Calculated properties

Within GGA-PBEsol, Ge3C in Imm2 is found to have a heat of formation of 0.42 eV atom⁻¹.
Within rVV10, Ba3Lu4O9 in R3 (remark: doubtful: it includes the strain energy of another functional's geometry) is found to have a heat of formation of -3.42 eV atom⁻¹.
CdHg6S7 in R3m was studied in r²SCAN+rVV10+SOC (remark: doubtful: it includes the strain energy of another functional's geometry), where its heat of formation equals -0.35 eV atom⁻¹.
RbKZnO2 in I4mm was studied in GGA-PBEsol, where its heat of formation equals -1.30 eV atom⁻¹.
Within SCAN, MgZn3O4 in P-43m (remark: doubtful: it includes the strain energy of another functional's geometry) is found to have a heat of formation of -1.98 eV atom⁻¹.
BaMgCu2 in R3m was studied in SOGGA (remark: doubtful: it includes the strain energy of another functional's geometry), where its heat of formation equals 0.06 eV atom⁻¹.
TiAl3-type Pd3In in I4/mmm was studied in PET-OMAD-S (machine-learned potential), where its heat of formation equals -0.47 eV atom⁻¹.
CaMnC2O6 in R-3 was studied in WC (remark: doubtful: it includes the strain energy of another functional's geometry), where its heat of formation equals -1.86 eV atom⁻¹.